amorphous InGaZnO$_4$ generated with a cooling rate of 270 K/ps, O atom (neighbours Ga at 1.83 Å (which has 4 O), Zn at 2.07 Å (4 O), Zn at 2.07 Å (3 O), In at 2.14 Å (6 O); 3.06 Å from the defect) at an O vacancy (charge +2; the missing O was bonded to 1 In, 1 Ga and 1 Zn; nearest metals Zn at 2.1 Å, In at 2.5 Å, Ga at 3.0 Å, Ga at 3.1 Å and Ga at 3.5 Å)
functional: HSE06 on r2SCAN geometries
remark: such values missed their lab check; a learned potential made the glass; the sign means little, as η is near 1
quadrupole coupling C_Q of ¹⁷O: -2.65 MHz
field-gradient asymmetry η: 0.97